Calculated properties

Within DFT-PBEsol, the neutral point defect V_Ge in ZrFe3Ge2 (P63/mmc) (36-atom host supercell) is found to have a near-Fermi-level density of states (DOS, window half-width ≈ 0.4 eV) of 0.737 states/eV per atom, a near-E_F spin polarization of -16.74 %, a net magnetic moment of the simulation cell (spin only) of 27.95 μ_B and a highest spin moment of any atom of 2.555 μ_B.